Q: What does WC give for rhombohedral Sc₆MnZnN₂ (space group R32, #155)?
A: The DOS within ~0.4 eV of EF is 0.873 states/eV per atom, the spin polarization P close to the Fermi level is -19.97 % and the largest single-site spin moment (m_max) is 3.370 μB.

Task: estimate the DFT-HSE06 result for the (010) surface of TiAlNb2C4 (space group C2/m) (6.2 Å film).
Answer: DOS within ~0.2 eV of EF 0.250 states/eV per atom

Q: What does DFT-r2SCAN give for substitutional tantalum on the titanium site (next to 8 Ir and 4 Ti) in monoclinic Ti₅MnIr₆ (space group P2/m, #10) (1-in-10 replacement) (remark: not the ground state)?
A: The substitution energy is 0.83 eV.

Q: What does DFT-PBEsol give for a film with its surfaces parallel to the (11-20) planes of Y₂PtTe (with a thickness of about 12 Å, orientation given in the ordered crystal's own axes)?
A: The electron work function is 3.43 eV.

Q: What does MS-PBEl give for tetragonal Ag₂CdSiTe₄(1 0 0) (space group I-42m, #121) (6.3 Å thin film)?
A: The E_vac − E_VBM is 5.13 eV.

Q: What does DFT-PBEsol give for a film with its surfaces parallel to the (010) planes of Ag₃MnF₇ (film thickness ~11 Å, plane indexed on the ordered lattice, Na replacing the outermost Ag atoms)?
A: The E_vac − E_VBM is 5.49 eV.

Task: estimate the DFT-PBEsol result for a neutral sulfur-on-selenium antisite (site 3 of 3) in trigonal Cd₇ZnS₅Se₃ (space group P3m1, #156) (relative to the pure elements, supercell of 48 atoms).
Answer: E_form -0.26 eV

Task: estimate the HSE12s result for the (10-11) surface of Au3SnBi3 (space group R-3) (13.6 Å film).
Answer: calculated bandgap energy 0.00 eV

Q: What does rSCAN give for the (100) surface of Al2BP2As (space group I-4m2) (9.1 Å film) (remark: doubtful: it includes the strain energy of another functional's geometry)?
A: The surface energy is 0.85 J/m^2.

Task: estimate the DFT-HSE06 result for the (10-10) surface of MgYPd (space group P-62m) (6.4 Å film).
Answer: calculated bandgap energy 0.00 eV

Q: What does DFT-r2SCAN give for substitutional aluminum on the nickel site (site 1 of 2) in tetragonal CoPt₃Ni₂Si₆ (space group P4mm, #99) (1-in-8 replacement)?
A: The lattice parameter along the a axis is 3.318 Å, the unit-cell edge length c is 14.41 Å, the mean dopant–neighbour distance over the 10 closest atoms is 2.608 Å and the ΔV_atom/V_atom is 1.496 %.

Q: What does DFT-r2SCAN give for substitutional arsenic on the germanium site (site 1 of 2) in tetragonal GeSi₃ (space group P-4m2, #115) (1-in-12 replacement)?
A: The calculated width of the largest electronic gap close to EF is 0.533 eV and the calculated energy of the lowest unoccupied state relative to the highest occupied state is 0.000 eV.

Task: estimate the r²SCAN+rVV10 result for a neutral missing cobalt atom in tetragonal CaCo₄P₂ (space group P4₂/mnm, #136) (28-atom supercell) (remark: doubtful: the cells may be in different spin or electronic states, so their differences needn't come from the stated change).
Answer: DOS within ~0.4 eV of EF 0.712 states/eV per atom and cell spin magnetic moment 11.4 μB

Task: estimate the DFT-HSE06 result for rhombohedral Rb₂ScAgF₆ (space group R-3, #148).
Answer: volume per atom 17.6 Å^3/atom

Q: What does r²SCAN+SOC give for substitutional lutetium on the scandium site (10-fold site) in rhombohedral Sc₃Pd₂ (space group R-3, #148) (1-in-18 replacement)?
A: The substitution energy is 0.01 eV.

Q: What does DFT-HSE06 give for tetragonal YSc₂N₃(1 0 0) (space group P4/nmm, #129) (8.2 Å thin film)?
A: The calculated lowest direct bandgap is 0.559 eV.

Task: estimate the DFT (LDA) result for L12 YPd3 (space group Pm-3m).
Answer: DOS within ~0.4 eV of EF 0.616 states/eV per atom

Q: What does PET-OMat-S (machine-learned potential) give for substitutional potassium on the tantalum site in trigonal tantalum disilicide (TaSi₂) (space group P3₂12, #153) (1-in-9 replacement)?
A: The substitution energy is 6.71 eV.

Q: What does DFT-HSE06 give for the (110) surface of CoNiCu3Al5 (space group P4mm) (8.2 Å film)?
A: The DOS within ~0.2 eV of EF is 0.268 states/eV per atom, the spin polarization P close to the Fermi level is -5.96 % and the largest single-site spin moment (m_max) is 1.677 μB.

Q: What does r²SCAN+D3(BJ) give for a 2D sheet of monoclinic MgCd₂Cl₆ (space group C2/m, #12) (2 layers thick)?
A: The electron affinity (EA) is 3.59 eV.

Task: estimate the PBEsol+D3(BJ) result for orthorhombic BaCaZnP₂ (space group Cmc2₁, #36).
Answer: calculated width of the largest electronic gap close to EF 0.543 eV and calculated energy of the lowest unoccupied state relative to the highest occupied state 0.543 eV

Q: What does DFT-HSE06 give for hexagonal AcAt₃ (space group P6₃/m, #176)?
A: The calculated lowest direct bandgap is 3.226 eV and the hole effective mass (harmonic mean over directions) is 0.560 m₀.

Task: estimate the r²SCAN+D3(BJ) result for a sheet of Hf3S2SeTe3 (space group P31m) (1 layer).
Answer: electron affinity (EA) 4.65 eV

Task: estimate the DFT-r2SCAN result for tetragonal Y₅IrZn₄ (space group P4/mmm, #123).
Answer: DOS within ~0.4 eV of EF 0.662 states/eV per atom